PET-OMat-S (machine-learned potential) gives In2BC2 (I4/mmm, no. 139) a compression modulus of 90 GPa.

r2SCAN+rVV10 gives LaPtNiSi (R3m, no. 160) an atomic volume of 18.8 Å3/atom.